According to PBE0, alpha-trilithium nitride (-1.2% equibiaxial strain in (0001)) has a calculated Eg of 2.71 eV. In experiments on unstrained Li3N (P6/mmm), the band gap is 2.2 eV (300 K).
According to HSE06, Ba2Lu2O5 (Ima2) (-0.75% equibiaxial strain in (100)) has a calculated direct band gap of 3.740 eV.
At the mBEEF level, WMoIr2Co4 (Amm2) shows an electronic density of states near the Fermi level (within about 0.2 eV) of 0.496 states/eV per atom, a spin polarization around the Fermi energy of 9.97 % and a maximum spin magnetic moment on a single atom of 1.281 μ_B.
According to r2SCAN+D3(BJ)-ATM, Ti3B2O (C2/c) has a heat of formation of -1.40 eV per atom.
At the r2SCAN level, Ga2Al3AsSb4 (Cm) (uniaxial [010] strain of -2%) shows a mh* (harmonic average over directions) of 0.155 mₑ, an energy relative to the unstrained structure of 3.297 meV/atom and a uniaxial stress (+ tensile, − compressive) of -1.883 GPa.
According to PET-MAD-S 1.6+D3(BJ) (machine-learned potential), Se2S (C2) has a Hill shear modulus of 7.10 GPa, a Young's modulus (Voigt–Reuss–Hill average) of 17.73 GPa and a Poisson's ratio (Voigt–Reuss–Hill average) of 0.248.
According to PBEsol, Ca4GaTaO8 (Cmmm) has a heat of formation of -2.87 eV per atom.
According to HSE06@PBE, orthorhombic KCNS (uniaxial [100] strain of +2%) has a calculated direct band gap of 5.276 eV.